Crystal & Symmetry & Case & Functional & Remark & Theoretical electronic band gap [eV] \\
\hline
BaAu2O4 & I41/a & - & HSE06 & - & 3.1 \\
Sn$_{3}$Ge$_{2}$Te$_{10}$ & P-3m1, No. 164 & - & LDA & - & 0.0 \\
RhPdZnAl & P4mm, No. 99 & -1.5% uniaxial strain along [110] & SOGGA & - & 0.0 \\
half-Heusler ScPtBi & - & - & r2SCANh & doubtful: the run may have ended in a false, metastable or unconverged electronic or spin state & 0.2 \\